First-principles data

trigonal Cs₃RbTl₂F₉ in P-3m1 by r2SCAN meta-GGA -> principal component of the electric field gradient at the rubidium site -2.57 ×10²¹ V/m², η of the EFG at Rb 0.00, unsigned quadrupole coupling constant (QCC) of Rb 8.29 MHz, highest ν_NQR(Rb) 4.15 MHz, principal component of the electric field gradient at the thallium site -1.07 ×10²¹ V/m², η of the EFG at Tl 0.00
rhombohedral ordered SnTe₀.₅S₀.₅ in R-3m by r2SCAN+rVV10 -> reflectance at 450 nm 66 %, reflectance at 550 nm 69 %, reflectance at 633 nm 67 %, reflectance at 650 nm 66 %
MnCoGe in P-62m by r2SCAN meta-GGA -> maximum ρλ over the transport axes 26.1 ×10⁻¹⁶ Ω m², degree of spin polarization of the current 90 %
BaMgAgBi2 in I-4m2 by r2SCAN+rVV10 -> principal component of the electric field gradient at the barium site 2.80 ×10²¹ V/m², η of the EFG at Ba 0.00, unsigned quadrupole coupling constant (QCC) of Ba 16.0 MHz, highest ν_NQR(Ba) 7.98 MHz, principal component of the electric field gradient at the magnesium site 0.21 ×10²¹ V/m², η of the EFG at Mg 0.00
rhombohedral Mg₂FeIrO₆ in R3 by r2SCAN+U -> rigidity modulus 85.6 GPa, Young's modulus (Y) 222 GPa, ν 0.30, crystal density 6.32 g/cm³, bulk modulus (K) 181 GPa, universal anisotropy 0.07
triclinic VS₂F₅ in P1 by r2SCAN+U+rVV10 -> 3d-projected electron count per V site in the occupied bands 2.8, mean energy of the filled vanadium 3d states measured from the Fermi level -5.44 eV, 3p-projected electron count per S site in the occupied bands 3.5, mean energy of the filled sulfur 3p states measured from the Fermi level -4.32 eV, 2p-projected electron count per F site in the occupied bands 5.5, mean energy of the filled fluorine 2p states measured from the Fermi level -5.86 eV
cubic Li₆O(AsO₄)Br in F-43m by r2SCAN meta-GGA -> r2SCAN band gap without spin-orbit coupling 4.60 eV
orthorhombic GaAsO₃ in Pcca by r2SCAN meta-GGA -> heat of formation -1.55 eV per atom
rhombohedral YSc₂Au₄In in R-3m by r2SCAN meta-GGA -> lightness (L*) 80, CIELAB a* 2, yellowness (b*) 10, C* 10
tetragonal ZrMn₄P₂ in P4₂/mnm by r2SCAN meta-GGA -> ε′(633 nm) 2.6, Im(ε) at 633 nm 24
hexagonal K₃NaOs₂O₉ in P6₃/mmc by r2SCAN meta-GGA -> maximum ρλ over the transport axes 683 ×10⁻¹⁶ Ω m²
hexagonal Sc₆FeIn₂ in P-62m by r2SCAN meta-GGA -> ε′(633 nm) 0.75, Im(ε) at 633 nm 13
rhombohedral PdAu₂Zn₂ in R-3m by r2SCAN meta-GGA -> D(EF) with spin-orbit interaction 0.21 per eV per atom
monoclinic Ca₃TaNb₂N₆ in C2/m by r2SCAN meta-GGA -> unsigned quadrupole coupling constant (QCC) of Nb 17.3 MHz, highest ν_NQR(Nb) 2.89 MHz
monoclinic Ag₂RhF₈ in C2/m by r2SCAN meta-GGA -> calculated energy band gap 0.12 eV
hexagonal Tl₃OsF₈ in P6₃mc by r2SCAN meta-GGA -> maximum local spin magnetic moment μ_spin within a sphere 1.38 μ_B, energy difference E_non-AM − EAM between the most stable non-altermagnetic and altermagnetic orders -2.4 meV per magnetic atom
Cs2HfI4Br2 in C2/m by r2SCAN+rVV10 -> calculated energy band gap 2.67 eV
tetragonal LaZnPO in P4/nmm by r2SCAN meta-GGA -> average volume of lanthanum atoms by Bader partitioning 19.6 Å^3, average volume of zinc atoms by Bader partitioning 13.4 Å^3, average volume of phosphorus atoms by Bader partitioning 26.4 Å^3, average volume of oxygen atoms by Bader partitioning 13.1 Å^3
Ba2SnGeN in P21/m by r2SCAN+rVV10 -> hyperbolic spectral bandwidth Δ(ħω) 0.37 eV, avg. Im ε_inter for λ from 800 to 2500 nm 5.9
panichiite (ammonium stannic chloride) by r2SCAN+rVV10 -> hydrostatic pressure coefficient of the energy gap -109 meV/GPa, calculated hydrostatic deformation potential of the gap (dE_g/dlnV) 1.85 eV, calculated aV (lowest direct gap) 1.85 eV, bulk modulus (K) 17.0 GPa; vs experiment: bulk modulus 13.6 GPa (single crystal, 292 K, from single-crystal elastic constants)
cubic Ba₂GaRuO₆ in Fm-3m by r2SCAN meta-GGA -> net spin moment 0.00 Bohr magnetons per atom
tetragonal Sc₂NiIr in P4/mmm by r2SCAN meta-GGA -> hyperbolic spectral bandwidth Δ(ħω) 0.00 eV, avg. Im ε_inter for λ from 800 to 2500 nm 34
spinel Co₂FeS₄ by r2SCAN meta-GGA -> ΔE_hull 21 meV/atom, cohesive energy 4.23 eV per atom, crystal density 4.65 g/cm³
monoclinic Ca₂Ir₂Ge in C2/c by r2SCAN meta-GGA (remark: metallic, and in good metals electrons carry most of the heat) -> bulk/shear modulus ratio 2.38, longitudinal acoustic velocity 4.26 km s⁻¹, shear wave velocity 2.21 km s⁻¹, Debye sound velocity vD 2.47 km s⁻¹, TD 268 K, glass limit of κ_lat 0.64 W/m·K
cubic Fr₂KScI₆ in Fm-3m by r2SCAN+rVV10 -> electron DOS mass mde 6.8 m₀, conduction-band effective DOS at 300 K 4.5e+20 per cm³, energy separation to the next conduction band 0.00 eV, hole effective mass mp* 1.5 m₀, density of states effective mass of holes 5.9 m₀, effective valence band density of states (300 K) 3.6e+20 per cm³
rhombohedral SrNiRhCu in R3m by r2SCAN meta-GGA -> absorptive part of the interband relative permittivity at 3 eV 10, absorptive part of the interband relative permittivity at 5 eV 4.2
tetragonal YCo₄P₂ in P4₂/mnm by r2SCAN+SOC -> magnetocrystalline anisotropy constant 0.46 MJ/m³, magnetocrystalline anisotropy energy 0.064 meV per magnetic atom, anisotropy field 1.6 T, dimensionless magnetic hardness (κ) 1.05, theoretical limit of the magnetic energy product (BH)_max 103 kJ/m³, spin magnetization 0.72 T
orthorhombic HoPS in Pnma by r2SCAN meta-GGA -> bulk modulus (K) 89.6 GPa
orthorhombic Ag₂Ti₂P₂S₁₁ in Pnma by r2SCAN+rVV10 -> conduction-band effective mass along b 0.51 m₀, electron effective mass me* along the a direction 14 m₀, electron effective mass along c 50 m₀
monoclinic RhIrBr₆ in C2 by r2SCAN+rVV10 -> average volume of rhodium atoms by Bader partitioning 14.5 Å^3, average volume of iridium atoms by Bader partitioning 16.2 Å^3, average volume of bromine atoms by Bader partitioning 29.5 Å^3
YNiRh in Imma by r2SCAN meta-GGA -> hyperbolic spectral bandwidth Δ(ħω) 0.00 eV, avg. Im ε_inter for λ from 800 to 2500 nm 48
rhombohedral NaN₃ (sodium azide) in R-3m by r2SCAN meta-GGA -> splitting of the top two valence bands 0.00 eV